Calculated properties

1. Mg5Ni3O8 (R-3m), neutral Ni-on-Mg antisite (site 1 of 3), 32-atom cell: PBEsol largest single-site spin moment (m_max) 1.530 μB
2. U2SiGeO8 (I-4): PBEsol+SOC largest single-site spin moment (m_max) 1.638 μB, max. abs. orbital moment on a single atom 2.279 μB, energy relative to the composition-weighted average of UGeO4 and USiO4 in their I41/a forms 5.712 meV per atom
3. CrNa3O4 (No. 121), (100) face, 12.5 Å film: HSE06 largest single-site spin moment (m_max) 1.001 μB
4. γ-MoCuO4 (No. 2), Fe_Cu defect (site 1 of 3), 1 in 6: r²SCAN largest single-site spin moment (m_max) 3.919 μB
5. Fe2ScLaO6 (No. 146): r2SCAN+rVV10 largest single-site spin moment (m_max) 4.022 μB
6. BiFeBa2O6 (No. 139): HISS (remark: not the ground state) largest single-site spin moment (m_max) 3.803 μB
7. RbNa2NiO2 (I4/mmm): r²SCAN largest single-site spin moment (m_max) 0.781 μB
8. NbOBrI2 (No. 5), Vac_O^0 defect, 30-atom cell: r2SCAN+D3(BJ) (remark: doubtful: differences from other cells or methods may come from unequal k-meshes, smearings or other settings) largest single-site spin moment (m_max) 0.298 μB
9. NaCrSe2 (R3m), (11-20) surface, 7.4 Å film: LDA largest single-site spin moment (m_max) 3.425 μB
10. In2CrSbO8 (No. 65): PBEsol largest single-site spin moment (m_max) 0.947 μB
11. Al2Mn2Y6PS13 (No. 1): LDA (remark: not the ground state; doubtful: the moment doesn't fit the electron count, so bands are partly filled on this k-mesh) largest single-site spin moment (m_max) 3.661 μB
12. OsYBa2O6 (No. 225), (110) face, 5.9 Å film: r²SCAN (remark: not the ground state) largest single-site spin moment (m_max) 1.371 μB
13. BiPd9V2 (No. 123), Va_Pd^0 defect (site 4 of 4), 24-atom cell: r²SCAN largest single-site spin moment (m_max) 1.945 μB
14. Ba3AlN3 (P63/m), neutral Ba vacancy, 42-atom cell: MS0 largest single-site spin moment (m_max) 0.507 μB
15. ZnMnIn2F6 (No. 225): r²SCAN largest single-site spin moment (m_max) 4.430 μB
16. VSrO3 (No. 11), (010) face, 5.9 Å film: HSEsol largest single-site spin moment (m_max) 0.800 μB
17. TiMnCoSn (F-43m), neutral Mn-on-Ti antisite, 32-atom cell: r2SCAN+rVV10 largest single-site spin moment (m_max) 3.701 μB
18. Al8Cs8AsTe15 (No. 1): PBEsol largest single-site spin moment (m_max) 0.354 μB
19. AlFeLa2O6 (No. 87), (100) face, 10.8 Å film: r²SCAN (remark: not the ground state; doubtful: the result may have an error that comes from the set-up or the analysis) largest single-site spin moment (m_max) 4.017 μB
20. IrWHf2O8 (No. 65): GAM (remark: doubtful) largest single-site spin moment (m_max) 0.197 μB
21. Rb2PdSSe (Cmc21), neutral Rb vacancy (9-fold site), 30-atom cell: SCAN+rVV10 largest single-site spin moment (m_max) 0.117 μB
22. Al3Ga3AsSb5 (No. 156), Ga_Sb^0 defect (site 1 of 5), 36-atom cell: LDA largest single-site spin moment (m_max) 0.000 μB
23. GeSi5 (No. 9), Vac_Si^0 defect (site 2 of 5), 72-atom cell: DD-r2SCANH largest single-site spin moment (m_max) 0.198 μB
24. VTi2HfO8 (No. 8): r²SCAN largest single-site spin moment (m_max) 0.799 μB
25. RbH4VO2F4 (No. 15): LDA+U largest single-site spin moment (m_max) 1.847 μB
26. KCr3O8 (P-1): EV93 largest single-site spin moment (m_max) 2.648 μB
27. CrTl2F6 (No. 164), (11-20) face, 8.7 Å film: r²SCAN largest single-site spin moment (m_max) 1.740 μB
28. Eu2O2S (No. 164), (10-11) face, 8.9 Å film: HSE06 largest single-site spin moment (m_max) 6.003 μB
29. Ruddlesden-Popper Fe2Sr3O6, (101) face, 11.2 Å film: HSEsol (remark: not the ground state) largest single-site spin moment (m_max) 3.994 μB
30. perovskite NiLaO3 (No. 167), Rh_Ni defect, 25% Rh: r²SCAN largest single-site spin moment (m_max) 1.390 μB
31. MnTlAsI6 (No. 149), (11-20) face, 14.6 Å film: PBEsol largest single-site spin moment (m_max) 4.391 μB
32. RhCo3N (Pm-3m), C substituting for N, 1 in 8: HSE06 largest single-site spin moment (m_max) 2.114 μB